Simulation summary

Within DFT-r2SCAN, the (11-20) surface of Co2Al (P-3m1) (7.9 Å film) (remark: doubtful: it includes the strain energy of another functional's geometry) is found to have a surface energy per unit area of 2.25 J/m^2. Within DFT-PBEsol, the (11-20) surface of TaNbN2 (P-6m2) (7.3 Å film) is found to have an average nearest-neighbour interatomic distance of 2.129 Å, a slab thickness between the outermost nuclei of 5.692 Å and a smallest interatomic separation of 2.036 Å. a (010)-oriented M'-O4TaY surface (16.6 Å thick layer) was studied in SevenNet-0 (machine-learned potential), where its surface energy per unit area equals 0.63 J/m^2. N4O3ScSi3Y (#35) was studied in DFT (LDA) (remark: doubtful: it includes the strain energy of another functional's geometry), where its mixing enthalpy with respect to P-421m Y2Si3N4O3 and P-421m Sc2Si3N4O3 equals 3.593 meV atom⁻¹.